Calculated properties

| Formula | Symmetry | Case | Theory | Cell volume per atom [Å³/atom] |
|---|---|---|---|---|
| Ti₂NbSiGe₅ | C2 | - | r²SCAN+rVV10 | 15 |
| MnIrCoSn | F-43m, no. 216 | [110] axis strained uniaxially by +2% | CHGNet 0.3.0 (machine-learned potential) | 15 |
| KTaO2 | R3m | - | LDA | 12 |
| Zr3TaCr8 | R3m | - | SevenNet-0 (machine-learned potential) | 15 |
| RhCu$_{6}$ | R-3m, no. 166 | - | LDA | 11 |
| Ti4Ir2Co4NiPtAl4 | I-42m | - | PBEsol | 13 |
| Nb$_{4}$TeS$_{7}$ | P3m1, no. 156 | - | r²SCAN+D3(BJ) | 20 |
| Pt$_{4}$SiGe | Pmn2$_{1}$, no. 31 | - | r2SCAN | 15 |
| WC-type ZrSe | P-6m2, no. 187 | - | MS1 | 20 |
| Ti2FeCo2 | Immm | +2% uniaxial strain along [001] | SevenNet-l3i5 (machine-learned potential) | 14 |
| Cu3IrAl8 | Pm-3m | - | r²SCAN+SOC | 16 |
| Ag$_{2}$CdGeSe$_{3}$Te | Cm, no. 8 | [100] axis strained uniaxially by -0.5% | r2SCAN | 28 |